When ZrPSe (Immm) is calculated with DFT (r2SCAN), the volume is 19.4 Å³/atom.
We ran DFT-PBEsol on B₄As₃P (P4̄3m, No. 215) and found that its Vickers hardness (empirical estimate) is 20.45 GPa, its longitudinal speed of sound in a polycrystal is 8.319 km/s, its transverse speed of sound in a polycrystal is 5.342 km/s and its elastic Debye temperature is 741.3 K.
We ran MS0 on Ta2VC2Si (I4mm) and found that its density of states within about 0.2 eV of the Fermi level is 0.338 states/eV per atom.
When Al₂GaMg₂ (P2/m, No. 10) is calculated with DFT-PBEsol, the density of states within about 0.2 eV of the Fermi level is 0.393 states/eV per atom, the Drude plasma energy (mean over directions) is 9.117 eV and the resistivity times mean free path, ρλ (mean over directions) is 7.481 10⁻¹⁶ Ω m².
We ran DFT-PBEsol on Ba2ZrPtO6 (Fm-3m) (remark: without LO-TO splitting) and found that its highest zone-center phonon frequency is 784 cm-1.
When AuF₂ (Cmce, No. 64) is calculated with r²SCAN+D3(BJ), the lattice constant a is 5.948 Å, the lattice constant b is 5.888 Å, the lattice constant c is 5.201 Å, the density is 8.566 g/cm³, the mean distance to the nearest neighbour is 2.088 Å and the shortest distance from F to its first shell of neighbours is 2.088 Å.
When InAlSi₂O₇ (C2, No. 5) is calculated with HSE06+BSE, the binding energy of the lowest direct exciton is 0.562 eV, the energy of the lowest bright exciton is 4.983 eV and the refractive index at 589 nm with excitons is 1.825.
We ran hybrid DFT (HSE06) on ordered In₀.₄Al₀.₆P₀.₆As₀.₄ (R3m, No. 160) and found that its calculated smallest direct gap is 1.833 eV.